| Formula | System | Theory | Remark | Nuclear quadrupole coupling constant C_Q of ¹⁷O [MHz] |
|---|---|---|---|---|
| InGaZnO4 (amorphous, quench rate = 270 K/ps) | O atom (bonded to 2 In and 1 Ga; to 2 In, 1 Ga and 1 Zn without the defect; 3.46 Å from the defect) at interstitial H (charge +1; as a hydroxyl; nearest metals Zn at 2.6 Å, Zn at 2.6 Å, Zn at 2.7 Å, In at 2.9 Å and Ga at 3.1 Å) | LAK on r²SCAN geometries | such values missed their lab check; a learned potential made the glass | 2.83 |